Calculated properties

Ag (space group Fm-3m, cubic), (111) coherent twin boundary, under 3% compressive strain along the plane's normal, counting the work against that constant stress
functional: PBEsol on r²SCAN geometries
remark: not checked against measurements
fault energy: 16.9 mJ/m²

ZnO (space group P63mc), I1 stacking fault on (0001), under 3% compressive strain along the plane's normal, counting the work against that constant stress
functional: HSE06 on r²SCAN geometries
remark: not checked against measurements
fault energy: 53.3 mJ/m²

BN (space group F-43m, cubic), intrinsic stacking fault (ISF) on (111), with 10×10²⁰ free electrons per cm³
functional: HSE06 on r²SCAN geometries
remark: not checked against measurements
fault energy: 271 mJ/m²

InN (space group P6_3mc, hexagonal), deformation-type intrinsic stacking fault (I2) on (0001), under 3% tensile strain along the plane's normal, counting the work against that constant stress
functional: LDA on r²SCAN geometries
remark: not checked against measurements
fault energy: 49.7 mJ/m²

GaN (space group P6_3mc, hexagonal), (0001) intrinsic stacking fault with ...ABABCBCB... stacking, with 2×10²⁰ free electrons per cm³
functional: LDA on r²SCAN geometries
remark: not checked against measurements
fault energy: 16.9 mJ/m²

ZnSe (space group F-43m, cubic), (111) coherent twin boundary, a rotation twin, under 2% compressive biaxial strain in the plane
functional: HSE06 on r²SCAN geometries
remark: not checked against measurements
fault energy: 4.2 mJ/m²

GaSb (space group F-43m), extrinsic stacking fault on (111)
functional: HSE06 on r²SCAN geometries
remark: not checked against measurements
fault energy: 41.3 mJ/m²

TiN (space group Fm-3m, cubic), coherent twin on (111) whose composition plane is a cation layer
functional: LDA on r²SCAN geometries
remark: not checked against measurements
fault energy: 414 mJ/m²

Mo (space group Im-3m, cubic), (112) coherent twin boundary, under 2% tensile biaxial strain in the plane
functional: RPBE on r²SCAN geometries
remark: not checked against measurements
fault energy: 568 mJ/m²

ISF in ZnSe0.75Te0.25 (zinc blende, random alloy, (111) fault plane), without segregation
functional: DFT-r2SCAN
remark: this method missed its lab check
fault energy: 19.7 mJ/m²

InP (space group F-43m, cubic), four-layer hexagonal inclusion on (111), both faces together
functional: PBEsol on r²SCAN geometries
remark: not checked against measurements
fault energy: 41.1 mJ/m²

InAs (space group F-43m, cubic), anti-phase boundary on the (110) plane, after sliding sideways from the ideal structure, under 2% compressive biaxial strain in the plane
functional: HSE06 on r²SCAN geometries
remark: not checked against measurements
fault energy: 463 mJ/m²

GaP (space group F-43m, cubic), (111) coherent twin boundary, a rotation twin, with 2×10²⁰ free electrons per cm³
functional: PBEsol on r²SCAN geometries
remark: not checked against measurements
fault energy: 15.1 mJ/m²

ZnS (space group F-43m, cubic), (111) coherent twin boundary, a rotation twin, with 10×10²⁰ free electrons per cm³
functional: PBEsol on r²SCAN geometries
remark: not checked against measurements
fault energy: 10.4 mJ/m²

Si (space group Fd-3m, cubic), intrinsic stacking fault (ISF) on (111), under 2% compressive biaxial strain in the plane
functional: LDA on r²SCAN geometries
remark: not checked against measurements
fault energy: 10.6 mJ/m²

intrinsic stacking fault on the (111) plane of an fcc Ag0.5Au0.5 random solid solution, without segregation
functional: PBEsol on r²SCAN geometries
remark: the same calculation in r2SCAN missed its lab check
fault energy: 29.2 mJ/m²

AlSb (space group F-43m), shifted antiphase boundary on (110), after sliding sideways from the ideal structure
functional: HSE06 on r²SCAN geometries
remark: not checked against measurements
fault energy: 513 mJ/m²

Ru (space group Fm-3m, cubic), (111) coherent twin boundary, under 3% tensile strain along the plane's normal, counting the work against that constant stress
functional: RPBE on r²SCAN geometries
remark: not checked against measurements
fault energy: -148 mJ/m²

AlN (space group P6_3mc, hexagonal), prism-plane stacking fault with (11-20) fault plane, with a shift of 1/2[1-101]
functional: PBEsol on r²SCAN geometries
remark: not checked against measurements
fault energy: 1066 mJ/m²

the intrinsic stacking fault on (111) in a random fcc Ag0.833Zn0.167 alloy, without segregation
functional: DFT-r2SCAN
remark: this method missed its lab check
fault energy: 7.5 mJ/m²

intrinsic stacking fault on the (111) plane of an fcc Al0.917Ga0.083 random solid solution, without segregation
functional: DFT-r2SCAN
remark: this method missed its lab check
fault energy: 149 mJ/m²

GaAs (space group F-43m, cubic), intrinsic stacking fault (ISF) on (111), with 10×10²⁰ free holes per cm³
functional: DFT-r2SCAN
remark: not checked against measurements
fault energy: 50.5 mJ/m²

Ni3Si (space group Pm-3m, cubic), anti-phase boundary on the (111) plane, with a shift of 1/2[1-10]
functional: RPBE on r²SCAN geometries
remark: the same calculation in r2SCAN missed its lab check
fault energy: 471 mJ/m²

AlAs (space group F-43m, cubic), (111) coherent twin boundary, a rotation twin
functional: r²SCAN with an RPA correction
remark: not checked against measurements
fault energy: 12.8 mJ/m²